Simulation summary

According to DFT (HSE06), Mg3MnO4 in No. 65 (start: HSE06) has a HSE06 generalized Kohn–Sham gap underlying the G₀W₀ calculation of 3.86 eV.